DFT results

With r²SCAN+rVV10, we obtain for Ba2PtSb3 [Fmmm, no. 69] a density of electronic states at ε_F of 0.45 per eV per atom. Calculations on LaPd4In3 [R-3m, no. 166] with r2SCAN yield a density of electronic states at ε_F of 0.47 per eV per atom. Calculations on Y3Ni8Cu [R3m] with r2SCAN yield a density of electronic states at ε_F of 0.67 per eV per atom. Calculations on RbV5Se8 [C2/m] with r2SCAN yield a density of electronic states at ε_F of 0.19 per eV per atom. Calculations on Eu2Ir2GeC [Immm, no. 71] with r2SCAN yield a density of electronic states at ε_F of 0.59 per eV per atom. With r2SCAN, we obtain for Th4Sb3N4 [Amm2, no. 38] a density of electronic states at ε_F of 0.13 per eV per atom. With r2SCAN, we obtain for SrMgZn2 [Pnma, no. 62] a density of electronic states at ε_F of 0.59 per eV per atom. With r2SCAN, we obtain for CrMnPd6 [P4/mmm, no. 123] a density of electronic states at ε_F of 0.99 per eV per atom. Calculations on Tl4PoO [P2_1/m, no. 11] with r²SCAN+rVV10 yield a density of electronic states at ε_F of 0.019 per eV per atom. Calculations on Fe3PdSb8 [P2/m, no. 10] with r2SCAN yield a density of electronic states at ε_F of 0.18 per eV per atom. With r2SCAN, we obtain for La2PtCu2 [C2/m] a density of electronic states at ε_F of 0.58 per eV per atom. Calculations on TiMn2Rh3 [Cmmm] with r2SCAN yield a density of electronic states at ε_F of 0.23 per eV per atom. Calculations on BaCa2Pd9 [R-3m] with r2SCAN yield a density of electronic states at ε_F of 0.76 per eV per atom. With r2SCAN, we obtain for YMg2CuAu4 [R-3m] a density of electronic states at ε_F of 0.36 per eV per atom. Calculations on YTaC2 [Pnma] with r2SCAN yield a density of electronic states at ε_F of 0.24 per eV per atom. With r2SCAN, we obtain for La2Cr2Si2N [C2/m, no. 12] a density of electronic states at ε_F of 0.20 per eV per atom. With r2SCAN, we obtain for ScPd7Au4 [P-1, no. 2] a density of electronic states at ε_F of 0.33 per eV per atom. With r2SCAN, we obtain for Mn4Rh2As3 [Amm2] a density of electronic states at ε_F of 0.38 per eV per atom. Calculations on Hf3Ti4Sn2 [C2/m] with r2SCAN yield a density of electronic states at ε_F of 0.59 per eV per atom. Calculations on Ni3MnTe8 [C2/m] with r²SCAN+rVV10 yield a density of electronic states at ε_F of 0.49 per eV per atom. With r2SCAN, we obtain for Ti5Rh6Al [Immm, no. 71] a density of electronic states at ε_F of 0.67 per eV per atom. Calculations on Th2Ni17-type Y2Zn17 with r2SCAN yield a density of electronic states at ε_F of 0.23 per eV per atom. Calculations on LaAgPb [P6_3mc, no. 186] with r2SCAN yield a density of electronic states at ε_F of 0.074 per eV per atom. With r2SCAN, we obtain for TiTaMo4 [Cmmm] a density of electronic states at ε_F of 0.52 per eV per atom.